DFT (r2SCAN) run on HfTiPd2Ni2Al2 [Pmn21], 2 + 2 superlattice finished: V/N = 14.5 Å^3/atom
DFT-PBEsol run on Nb₃Zn [#223] finished: ΔE_f = 0.00 eV/atom